Crystal; Symmetry; System; Theory; Frequency below which heat is carried in 100 nm grains (50%) [cm-1]; Frequency below which heat is carried in 100 nm grains (90%) [cm-1]
BiAlTeO6; P-31c; at 600 K; DFT (r2SCAN); 93; 405
rutile-type ZnF2; -; for T = 300 K; DFT (r2SCAN); 100; 226
NiCoF4; Cmmm; at 300 K; r²SCAN+U; 116; 238
Ca3 P4; Fdd2, No. 43; for T = 300 K; DFT (r2SCAN); 76; 156
O3 Sr1 V1; P-1, No. 2; for T = 300 K; r²SCAN+U; 76; 519
Al1 H1 Si1 Sr1; P3m1, No. 156; for T = 300 K; DFT (r2SCAN); 97; 296
N2 O1 Sr1 W1; Pca2_1, No. 29; for T = 300 K; DFT (r2SCAN); 91; 375
Mo1 O3; Pna2_1, No. 33; for T = 600 K; DFT (r2SCAN); 134; 720